Computed values

crystal & space group & functional & result \\
\hline
tetragonal Tl₂InPaF₈ & I4̄m2, tetragonal & DFT (r2SCAN) & me* (∥ ab) 38 m_0; c-axis electron effective mass 49 m_0 \\
C7H8Br2Pd & Pnma & r2SCAN+rVV10 & effective electron mass in the a direction 0.97 m_0; c-axis electron effective mass 2.2 m_0; effective mass of electrons along the crystallographic b axis 18 m_0 \\
Tl2TbDySe4 & P2/m & r2SCAN+rVV10 & effective mass of electrons along the crystallographic b axis 0.55 m_0; effective electron mass in the a direction 0.57 m_0; effective electron mass along c* 4.5 m_0 \\
CaVBr4 & C2/m & r2SCAN+U+rVV10 & effective mass of electrons along the crystallographic b axis 1.2 m_0; electron mass 11° off the c-axis 33 m_0; electron mass in a direction 11° away from the perpendicular to the b–c plane 43 m_0 \\